Computed values

At the r2SCAN+rVV10 level, ordered Zr0.5Hf0.5Se2 (C2/m) shows a density of 6.375 g/cm³, a mean distance to the nearest neighbour of 2.673 Å, a lattice constant a of 14.01 Å, a lattice constant b of 3.769 Å, a lattice constant c of 6.530 Å and a β of the conventional cell of 117.8 °.

At the PBEsol+SOC level, Cs2KMoCl6 (Fm-3m) shows a net magnetic moment of 0.30 μB per atom.

At the r2SCAN meta-GGA level, AuSiAs (R3m) (-3% uniaxial strain along [11-20]) shows a mean transverse strain of 0.416 %.

At the PBEsol+D3(BJ) level, RbKLi2Se2 (P4mm) shows a lowest optical phonon at the zone centre (negative if imaginary) of 82.60 cm⁻¹.